Simulation summary

1. rhombohedral BaPdNiAl (space group #160): MACE-MPA-0 (machine-learned potential) bulk modulus B0 48 GPa